DFT results

We ran PBE on WFeCo2P2 (Pmc21) (-1.5% biaxial strain in the (001) plane) and found that its density of states within about 0.4 eV of the Fermi energy is 0.726 states/eV per atom, its spin polarization near E_F is -10.86 %, its largest on-site spin moment is 1.982 μ_B and its average of the two in-plane principal stresses (tension taken as positive) is -5.749 GPa.
When Sr3FeN3 (P63/m) (on the lattice of Ba3FeN3) is calculated with LDA (remark: doubtful), the density of states within about 0.4 eV of the Fermi energy is 0.320 states/eV per atom.
We ran PBEsol on LiMo₂O₄ (lithium molybdenum oxide) (Fd3̄m) and found that its density of states within about 0.4 eV of the Fermi energy is 0.468 states/eV per atom.
We ran PBEsol on TiV₃O₈ (titanium vanadium oxide) (P2/m) and found that its density of states within about 0.4 eV of the Fermi energy is 0.473 states/eV per atom, its spin polarization near E_F is 78.84 % and its largest on-site spin moment is 1.113 μ_B.
We ran PBE on Nb₃VC₃Si (P3m1) (uniaxial strain ε = -1% along [11̄00]) and found that its density of states within about 0.4 eV of the Fermi energy is 0.504 states/eV per atom, its strain energy is 1.136 meV/atom and its applied uniaxial stress (σ > 0 for tension) is -2.915 GPa.
When InAg₃O₂ (indium silver oxide) (Cmme) (P = 8 GPa) is calculated with PBEsol, the density of states within about 0.4 eV of the Fermi energy is 0.210 states/eV per atom.
We ran PBEsol on Co₃NiSi₈ (cobalt nickel silicide) (Pm3̄m) (uniaxial strain ε = +1.6% along [001]) and found that its density of states within about 0.4 eV of the Fermi energy is 0.305 states/eV per atom.
We ran RPBE on Ni₈Ge₃Si (Imm2) (P = 3 GPa) and found that its density of states within about 0.4 eV of the Fermi energy is 0.529 states/eV per atom.
We ran PBE on intermetallic TlIn (Fd3̄m) and found that its density of states within about 0.4 eV of the Fermi energy is 0.538 states/eV per atom and its relative energy E_rel (reference: R3̄m ordering) is 0.106 meV/atom.
When MoTiSe₃Te (P2₁/m) (cell parameters taken from HfTiSe₃Te) is calculated with r²SCAN+rVV10, the density of states within about 0.4 eV of the Fermi energy is 0.371 states/eV per atom.
When NbRh₆Ge₆ (niobium rhodium germanide) (P6/mmm) is calculated with LDA, the density of states within about 0.4 eV of the Fermi energy is 0.478 states/eV per atom.
When Nb₃AsP₂ (Cm) (+1.5% (001) biaxial strain) is calculated with PBEsol, the density of states within about 0.4 eV of the Fermi energy is 0.285 states/eV per atom, the strain energy is 6.435 meV/atom and the average of the two in-plane principal stresses (tension taken as positive) is 4.473 GPa.
We ran LDA on intermetallic Co₂Ni₅Al₇ (P2/m) (-1.2% (010) biaxial strain) and found that its density of states within about 0.4 eV of the Fermi energy is 0.501 states/eV per atom, its strain energy is 2.096 meV/atom and its average of the two in-plane principal stresses (tension taken as positive) is -2.149 GPa.
We ran AM05 on Zr₅HfCN₅ (P3m1) (uniaxial strain ε = +1.5% along [11̄00]) and found that its density of states within about 0.4 eV of the Fermi energy is 0.293 states/eV per atom.
We ran PBEsol on MgAl2 (Cmmm) and found that its density of states within about 0.4 eV of the Fermi energy is 0.384 states/eV per atom.
When Ta3NbS7Se (P3m1) is calculated with LDA+SOC (remark: doubtful), the density of states within about 0.4 eV of the Fermi energy is 0.651 states/eV per atom.